Simulation summary

A substitutional P impurity at the Te site (site 2 of 3) in Ba₂GaTe₄ (space group P2₁/m) (on 1 of 16 sublattice sites) was studied in OFR2 (remark: doubtful: the k-mesh, or the interpolation on it, may be too coarse), where its mean density of states in a window of roughly ±0.4 eV centred on EF equals 0.399 states/eV per atom. A substitutional Li impurity at the Mg site (next to 1 Au, 8 Mg and 3 Pt) in Mg₇Pt₂Au₂ (space group Imm2) (with 7.14% lithium) was studied in r2SCAN+D3(BJ), where its mean density of states in a window of roughly ±0.4 eV centred on EF equals 0.318 states/eV per atom.